r2SCAN gives KCaI3 in R-3 (remark: doubtful) a directionally averaged hole effective mass (harmonic mean) of 1.172 m₀.
PBEsol predicts that MgZnO2 in R3m (+2% biaxial strain in the (0001) plane, other dimensions held) (remark: doubtful) has a directionally averaged hole effective mass (harmonic mean) of 0.666 m₀.
mBEEF predicts that Y₂TeH₄ in R3̄m (remark: doubtful) has a directionally averaged hole effective mass (harmonic mean) of 0.171 m₀.
r2SCAN predicts that ZnCdSb4 in Pc has a directionally averaged hole effective mass (harmonic mean) of 0.370 m₀, an ω_max(Γ) of the simulation cell of 197.2 cm-1 and an enthalpy of mixing ΔH_mix from the Pna21 end members ZnSb₂ and CdSb₂ of 7.025 meV per atom.
HLE16 gives Na₄Ca₄AsP₃ in P4̄3m (remark: doubtful) a directionally averaged hole effective mass (harmonic mean) of 2.097 m₀.
PBEsol gives Ba₂MgS₂Br₂ in I4/mmm a directionally averaged hole effective mass (harmonic mean) of 0.805 m₀, a Hill-averaged shear modulus G_H of 18.95 GPa, a Hill Young's modulus E_H of 49.06 GPa, a C11 of 78.87 GPa and a C12 of 23.76 GPa.
PBEsol predicts that La₂Hf₂O₅Se₂ in I4/mmm has a directionally averaged hole effective mass (harmonic mean) of 0.530 m₀, a Hill-averaged shear modulus G_H of 53.82 GPa, a Hill Young's modulus E_H of 140.5 GPa, a C11 of 226.5 GPa and a C12 of 73.79 GPa.
TASK predicts that Cs₂Y₂S₃Te in P3m1 has a directionally averaged hole effective mass (harmonic mean) of 0.559 m₀.
HSE06+D3(BJ) predicts that InGaS3 in P21/m (remark: doubtful) has a directionally averaged hole effective mass (harmonic mean) of 0.763 m₀.
r2SCAN gives rock-salt SrO in Fm-3m (at 4 GPa) (remark: doubtful) a directionally averaged hole effective mass (harmonic mean) of 0.860 m₀.
LDA predicts that AgCaCoH6 in F-43m has a directionally averaged hole effective mass (harmonic mean) of 1.206 m₀, a Hill-averaged shear modulus G_H of 41.31 GPa, a Hill Young's modulus E_H of 105.2 GPa, a C11 of 128.2 GPa and a C12 of 52.10 GPa.
r²SCAN+SOC predicts that CsTlTiCl₅Br in Imm2 has a directionally averaged hole effective mass (harmonic mean) of 1.417 m₀.
mTASK predicts that LiTaPtZn in F4̄3m has a directionally averaged hole effective mass (harmonic mean) of 0.262 m₀.
r²SCAN+SOC predicts that Rb₂GeF₂Cl₄ in C2/m (remark: doubtful) has a directionally averaged hole effective mass (harmonic mean) of 1.605 m₀.
LDA predicts that Ca₂MgPAs in Cmc2₁ has a directionally averaged hole effective mass (harmonic mean) of 3.068 m₀.
PBEsol predicts that MgCd₃S₂Se₂ in Fmm2 has a directionally averaged hole effective mass (harmonic mean) of 0.324 m₀, a Hill-averaged shear modulus G_H of 16.25 GPa, a Hill Young's modulus E_H of 44.39 GPa, a Poisson's ratio (Voigt–Reuss–Hill average) of 0.366, a v_L (polycrystal) of 4.045 km s⁻¹ and a transverse wave speed c_T in a polycrystalline solid of 1.861 km s⁻¹.
HLE17 gives MgTl₂SeSTe₂ in P1 (remark: doubtful) a directionally averaged hole effective mass (harmonic mean) of 0.257 m₀.
PBEsol gives Ga₃BP₄ in Pmm2 a directionally averaged hole effective mass (harmonic mean) of 0.234 m₀, a Hill-averaged shear modulus G_H of 64.96 GPa, a Hill Young's modulus E_H of 159.6 GPa, a Poisson's ratio (Voigt–Reuss–Hill average) of 0.228 and a H_V (empirical estimate) of 9.809 GPa.
r2SCAN gives Au₂Bi₂O₂SSe in P4mm a directionally averaged hole effective mass (harmonic mean) of 0.351 m₀.
GLLB-SC gives BeMgSnSiP4 in I-4 a directionally averaged hole effective mass (harmonic mean) of 0.354 m₀.
PBEsol gives B4P2AsSb in P-4m2 a directionally averaged hole effective mass (harmonic mean) of 0.249 m₀, a Hill-averaged shear modulus G_H of 125.3 GPa, a Hill Young's modulus E_H of 291.0 GPa, a C11 of 328.8 GPa and a C12 of 25.03 GPa.
SCAN+rVV10 gives RhClIBr in C2 (remark: doubtful) a directionally averaged hole effective mass (harmonic mean) of 2.701 m₀.
r2SCAN predicts that Sr₅Sb₂OTe in P4/mmm has a directionally averaged hole effective mass (harmonic mean) of 0.275 m₀.
r2SCAN predicts that indium orthophosphate in I4̄ (remark: doubtful) has a directionally averaged hole effective mass (harmonic mean) of 4.328 m₀.